First-principles data

1. Ti4CuGaN2 (P-6m2): PET-OMat-S (machine-learned potential) shear modulus (Hill average) 81.74 GPa, Young's modulus (Hill average) 206.8 GPa, elastic constant C11 270.1 GPa, elastic constant C12 82.46 GPa, elastic constant C13 91.72 GPa, elastic constant C33 246.9 GPa
2. Ti2VB2 (P4/mbm): DFT (LDA) formation energy -0.69 eV/atom